First-principles data

## Pd4AuSn (space group C2/m, No. 12)
DFT (PBEsol) results
remark: without LO-TO splitting
top zone-centre optical mode: 204 cm⁻¹

## Ni2Zr2Ge3 (space group Cmcm, No. 63)
DFT (PBEsol) results
remark: without LO-TO splitting
top zone-centre optical mode: 311 cm⁻¹

## AsSeCl (space group C2/m, No. 12)
PET-OMat-S+D3(BJ) (machine-learned potential) results
remark: without LO-TO splitting
top zone-centre optical mode: 270 cm⁻¹

## RbK3Na2As2 (space group P3m1, No. 156)
DFT (PBEsol) results
remark: without LO-TO splitting
top zone-centre optical mode: 160 cm⁻¹